Zr<sub>2</sub>Tc (space group Cmcm) by r²SCAN -> cell volume per atom 19.6 A^3/atom
LaYRh<sub>6</sub>H<sub>2</sub> (space group Fm-3m) by r²SCAN -> cell volume per atom 13.8 A^3/atom